| Crystal | Space group | System | Method | Result | experiment |
|---|---|---|---|---|---|
| Al5P2As3 | Imm2 | - | PBEsol | cell length a 3.962 angstrom; b 19.80 angstrom; c 5.596 angstrom; calculated density 3.190 g cm⁻³; average nearest-neighbor distance 2.401 angstrom; min. internuclear distance 2.375 angstrom | - |
| rock-salt HfC | Fm-3m | P substituting for C, 1 in 16 | r2SCAN | cell length a 4.675 angstrom; avg. dopant–NN distance (6 neighbors) 2.455 angstrom; relative change in volume per atom 2.654 % | - |
| TiSnSe2Te2 | Pm | - | r2SCAN+D3(BJ) | cell length a 6.405 angstrom; b 3.752 angstrom; c 6.878 angstrom; calculated density 5.825 g cm⁻³; average nearest-neighbor distance 2.662 angstrom; conventional unit cell angle β 91.10 deg | - |
| orthorhombic Fe2PtNi9 | #65 | Al_Ni defect (site 4 of 4), Al doping level: 11.1% | PBEsol | cell length a 5.017 angstrom; b 14.99 angstrom; c 3.563 angstrom; avg. dopant–NN distance (12 neighbors) 2.508 angstrom; relative change in volume per atom 1.764 % | - |
| InAl4P2As3 | R3m | - | PBEsol | cell length a 4.009 angstrom; c 49.29 angstrom; calculated density 3.700 g cm⁻³; average nearest-neighbor distance 2.435 angstrom; min. internuclear distance 2.373 angstrom | - |
| trigonal TiMoN2 | #164 | O_N defect, 1-in-18 replacement | PBEsol | cell length a 2.828 angstrom; c 5.538 angstrom; avg. dopant–NN distance (6 neighbors) 2.179 angstrom; relative change in volume per atom 0.016 % | - |
| trigonal ordered ZrGe0.75Sn0.25 | #156 | Sb_Ge defect (next to 3 Sn and 3 Zr), (0001) biaxial strain ε∥ = +2.4% (ordered-cell indexing), 16.7% Sb | PBEsol | cell length a 3.654 angstrom; c 15.45 angstrom; avg. dopant–NN distance (6 neighbors) 2.911 angstrom; relative change in volume per atom 1.951 % | - |
| trigonal ordered SnS0.25Se1.25Te0.5 | #156 | - | PBE+D3(BJ) | cell length a 3.862 angstrom; c 24.46 angstrom | - |
| mixed-valence perovskite CsAuBr3 | - | Cl_Br defect (5-fold site), 1-in-18 replacement | r2SCAN | cell length a 7.792 angstrom; c 11.44 angstrom; mean separation between the doped site and its nearest neighbour (NN) 2.322 angstrom; relative change in volume per atom -0.682 % | - |
| monoclinic Na6Cl5Br | #10 | Li_Na defect (site 1 of 4), 1-in-12 replacement | PBE | cell length a 5.726 angstrom; b 5.723 angstrom; c 9.028 angstrom; avg. dopant–NN distance (6 neighbors) 2.758 angstrom; relative change in volume per atom -1.932 % | - |
| cubic Hf4C3N | #221 | Ti_Hf defect (next to 4 C and 2 N), 1-in-16 replacement | PBEsol | cell length a 4.562 angstrom; avg. dopant–NN distance (6 neighbors) 2.254 angstrom; relative change in volume per atom -0.979 % | - |
| orthorhombic Ba2SrTi3O9 | #38 | - | PBEsol | cell length a 3.935 angstrom; b 5.607 angstrom; c 16.84 angstrom | - |
| monoclinic La3Ag4Sn4 | #12 | - | PBEsol | cell length a 8.707 angstrom; b 15.56 angstrom; c 4.702 angstrom | - |
| rhombohedral PbCdTe2 | #166 | - | PBE | cell length a 4.490 angstrom; c 21.94 angstrom | - |
| Ca2AgSi | Amm2 | - | PBE | cell length a 4.582 angstrom; b 3.912 angstrom; c 11.37 angstrom; calculated density 3.523 g cm⁻³; average nearest-neighbor distance 2.926 angstrom; min. internuclear distance 2.748 angstrom | - |
| gamma-GaSe | R3m | - | PBE+D3(BJ) | cell length a 3.780 angstrom; c 23.80 angstrom; calculated density 5.031 g cm⁻³; average nearest-neighbor distance 2.467 angstrom; mean interlayer spacing ⟨d⟩ 7.933 angstrom | a = 3.755, c = 23.92 Å (γ); GaSe (hexagonal, layered): density 5.03 g/cm³ |
| Ga2AsSb | Pmc21 | - | PBE | cell length a 4.223 angstrom; b 7.301 angstrom; c 6.950 angstrom; calculated density 5.210 g cm⁻³; average nearest-neighbor distance 2.543 angstrom; min. internuclear distance 2.494 angstrom | - |
| NbMoCN | P3m1 | - | r2SCAN | cell length a 2.955 angstrom; c 5.536 angstrom | - |
| triclinic Sb2SeTe2 | #1 | Br_Te defect (site 2 of 4), 1-in-12 replacement | PBE+D3(BJ) | cell length a 4.175 angstrom; b 7.349 angstrom; c 10.08 angstrom; avg. dopant–NN distance (6 neighbors) 3.170 angstrom; relative change in volume per atom 0.259 % | - |
| La3Sn7 | Cmmm | In substituting for Sn (site 2 of 4), 14.3% In | PBE | cell length a 4.647 angstrom; b 26.30 angstrom; c 4.717 angstrom; avg. dopant–NN distance (10 neighbors) 3.357 angstrom; relative change in volume per atom -0.128 % | - |
| rhombohedral RhPt | #166 | - | PBEsol | cell length a 2.725 angstrom; c 13.31 angstrom; calculated density 17.35 g cm⁻³; average nearest-neighbor distance 2.719 angstrom; min. internuclear distance 2.719 angstrom | - |
| monoclinic ZrTi2PtSi4 | #6 | Ge_Si defect (site 1 of 4), 1-in-16 replacement | PBEsol | cell length a 5.166 angstrom; b 3.781 angstrom; c 6.277 angstrom; avg. dopant–NN distance (10 neighbors) 2.677 angstrom; relative change in volume per atom 0.536 % | - |
| rhombohedral Ga2CO | #160 | - | PBEsol | cell length a 3.292 angstrom; c 15.77 angstrom; calculated density 5.637 g cm⁻³; average nearest-neighbor distance 1.965 angstrom; min. internuclear distance 1.929 angstrom | - |
| rhombohedral Zr3CN | #148 | - | PBEsol | cell length a 5.656 angstrom; c 15.81 angstrom; calculated density 6.820 g cm⁻³; average nearest-neighbor distance 2.269 angstrom; min. internuclear distance 2.266 angstrom | - |